| Formula | Space group | System | Theory | ¹¹⁹Sn IS range over all sites [mm/s] | ¹¹⁹Sn QS [mm/s] |
|---|---|---|---|---|---|
| Sn17Pd17Hf16Li4 | I-4, tetragonal | element: Sn | r²SCAN | 0.01 | 0.20 |
| ilmenite-type SnTiO3 | R-3, rhombohedral | element: Sn | r²SCAN | 0.00 | 1.71 |